Simulation summary

NiSnBr6 [P-31c, No. 163] / DFT-HSE06 / calculated least direct gap 2.93 eV / calculated band gap with spin-orbit coupling 2.85 eV
LaGeSe3 [P2_1/c, No. 14] / r2SCAN+rVV10 / net magnetic moment 0.0 μB per atom
MgCoF6 [R-3] / r2SCAN+U / free path beyond which half of the heat is carried at 300 K by the Boltzmann equation in r2SCAN+U 34.7 nm / share of the heat-carrying phonons' scattering that is by four-phonon collisions at 300 K by the Boltzmann equation in r2SCAN+U 11.2 %
corundum-type dirhodium trioxide / DFT-PBEsol / formation energy -0.7 eV per atom [experiment: Rh2O3 (phase not stated): formation enthalpy = -0.794 eV/atom (298 K)]
AlOF [Pnma] / r2SCAN+rVV10 / density 3.37 g/cm³ / energy above competing phases 44 meV/atom / cohesive energy 6.06 eV/atom
Si3As4 [P-43m, No. 215] / AMSET without the carriers' screening of phonons (r2SCAN's bands fitted to HSE06's, with spin-orbit coupling) / share of polar phonons in the pure crystal's scattering of electrons at 600 K 84 % / ratio of the best axis's peak power factor with electrons at 600 K by AMSET to the worst axis's at that doping 1.0 / peak power factor with electrons at 600 K by AMSET along the best axis 67.1 μW/(cm K²) / conductivity with 10¹⁹ electrons per cm³ at 600 K by AMSET 299 S/cm / mobility with 10¹⁹ electrons per cm³ at 600 K by AMSET 187 cm²/(V s)
BaCoO2 [P3121] / r2SCAN+U+rVV10 / density 5.70 g/cm³ / energy above competing phases 13 meV/atom
Sc5AsSe4 [Immm, No. 71] / DFT-r2SCAN / spread of the superconducting gap over the Fermi surface in r2SCAN, with any correction for spin-orbit coupling 64 % / London penetration depth without defects in r2SCAN, with any correction for spin-orbit coupling 48 nm / coherence length without defects in r2SCAN, with any correction for spin-orbit coupling 168 nm / product of λ and the phonons' mean square energy in r2SCAN, with any correction for spin-orbit coupling 192 meV² / logarithmic mean energy of the phonons that couple in r2SCAN, with any correction for spin-orbit coupling 15.4 meV / depairing current density without defects 25.6 MA/cm²
LaAgTe2 (110) surface [P2_1/c, No. 14] / DFT-r2SCAN / surface energy 0.4 J/m²
luzonite-type InGa3P4 [P-43m], (310) surface / DFT-r2SCAN / surface energy 1.0 J/m²
Hg3BeSe4 [I-42m, No. 121] / r2SCAN, harmonic / lowest optical phonon at Γ (negative if imaginary) by r2SCAN 21 cm⁻¹ / highest phonon at Γ without the LO shift by r2SCAN 442 cm⁻¹ / lowest phonon among the waves that double the cell (negative if imaginary) by r2SCAN 18 cm⁻¹ / most imaginary phonon (negative, or 0 if there is none) by r2SCAN 0 cm⁻¹ / top of the phonon spectrum by r2SCAN 454 cm⁻¹ / mean phonon frequency by r2SCAN 148 cm⁻¹
TiCrAs2 (01-11) surface [P-3m1, No. 164] / DFT-r2SCAN / work function 4.1 eV
Cu2ZnSnTe3Se [P1, No. 1] / DFT-r2SCAN / density 5.90 g/cm³ / energy above competing phases 36 meV/atom / cohesive energy 3.05 eV/atom
BaSrHfNbO6 [F-43m, No. 216] / r2SCAN, from the Fermi surface / mean plasma frequency 2.85 eV
Zr4Ni2N [Fd-3m, No. 227] / DFT-r2SCAN / spin polarisation of the current, negative for the minority spin 0.00 % / lowest plasma frequency of any direction 1.90 eV / highest plasma frequency of any direction 1.90 eV / resistivity times mean free path 28.2 10⁻¹⁶ Ω m² / resistivity times mean free path, along the best axis 28.2 10⁻¹⁶ Ω m² / resistivity times mean free path, along the worst axis 28.2 10⁻¹⁶ Ω m²
Sr2RhGa [R3m, No. 160] / r2SCAN with the coupling to phonons / Sommerfeld coefficient γ in r2SCAN, with any correction for spin-orbit coupling 7.77 mJ/(mol K²)
Ba2ZnTeO6 [C2/m, No. 12] / DFT-r2SCAN / electron mass in the lightest direction 0.35 mₑ / electron mass in the heaviest direction 0.61 mₑ / electrons' distance to the next band at their edge 1.87 eV / electrons' least distance to the next band, among the states near their edge 1.75 eV / distance from the electrons' edge to the other spin's 0.00 eV / hole mass in the lightest direction 1.61 mₑ
rubidium hexaboride [Pm-3m, No. 221] / DFT-r2SCAN / least plasma energy over polarisations 4.31 eV / ratio of the second-greatest to the greatest of the three principal plasma energies 1 / share of sunlight that a flat surface absorbs 46 % / transmittance of daylight through a film 10 nm thick 96 % / plasmonic quality −ε1/ε2 at 800 nm 3.85 / reflectance at 800 nm 83 %
Li2TiV2O6 [C2/m, No. 12], double counting: following, kelvin: 600 / r2SCAN+DMFT at 600 K, paramagnetic / paramagnet's gap by DMFT 1.2 eV / paramagnet's largest lasting local moment along one axis by DMFT 1.89 μB / largest instantaneous local moment along one axis by DMFT 2.11 μB
chalcopyrite cadmium silicon diarsenide [I-42d, No. 122] / an optimally tuned hybrid (PBE-based, with a spin-orbit correction) / calculated excess of the least direct gap over the band gap, by the optimally tuned hybrid 0.00 eV
Mg2TaN3 [Cmc2_1, No. 36] / strained cells' stresses (r2SCAN+rVV10) / longitudinal modulus, as AMSET was given it 204 GPa
GaSiO3 [P-31m] / Boltzmann equation in r2SCAN / share of the lattice thermal conductivity that is tunnelling between modes at 300 K by the Boltzmann equation in r2SCAN 1.02 % / ratio of the best direction's lattice thermal conductivity to the worst's at 300 K by the Boltzmann equation in r2SCAN 1.66 / lattice thermal conductivity in r2SCAN at 300 K in the worst direction 29.9 W/(m K) / mean width of the phonons, as a share of their frequency, at 300 K by the Boltzmann equation in r2SCAN 0.72 % / mean lattice thermal conductivity at 300 K by the Boltzmann equation in r2SCAN 43.07 W/(m K)
YMoN2 (102) surface [Pnma, No. 62] / DFT-r2SCAN / surface energy 2.0 J/m²
Sc2N [R-3m, No. 166] / DFT-r2SCAN / phonon-limited resistivity at 300 K along the best direction in r2SCAN, with any correction for spin-orbit coupling 24.07 μΩ cm